Calculated properties

## Lu2Cu2O5 (space group Pna21, no. 33)
DFT (r2SCAN) results
remark: without LO-TO splitting
highest-frequency Γ mode without LO–TO splitting: 638 cm⁻¹

## CaC2S2O6F6 (space group R-3, no. 148)
r2SCAN+rVV10 results
remark: without LO-TO splitting
highest-frequency Γ mode without LO–TO splitting: 1239 cm⁻¹

## Co2Si(P2O7)2 (space group C2/c, no. 15)
r2SCAN+U results
remark: without LO-TO splitting
highest-frequency Γ mode without LO–TO splitting: 1269 cm⁻¹

## Zn4MnSe5 (space group Cm, no. 8)
DFT (r2SCAN) results
remark: without LO-TO splitting
highest-frequency Γ mode without LO–TO splitting: 235 cm⁻¹

## zinc-blende AlP (space group F-43m, no. 216)
DFT (r2SCAN) results
remark: without LO-TO splitting
highest-frequency Γ mode without LO–TO splitting: 439 cm⁻¹
experiment: zone-centre TO phonon 13.2 THz

## Ga2Te2S (space group Cc)
r2SCAN+rVV10 results
remark: without LO-TO splitting
highest-frequency Γ mode without LO–TO splitting: 326 cm⁻¹

## CrWO4 (space group Cmmm, no. 65)
r2SCAN+U results
remark: without LO-TO splitting
highest-frequency Γ mode without LO–TO splitting: 822 cm⁻¹

## Dy2Cu(SO4)2(TeO3)2 (space group P-1, no. 2)
DFT (r2SCAN) results
remark: without LO-TO splitting
highest-frequency Γ mode without LO–TO splitting: 1188 cm⁻¹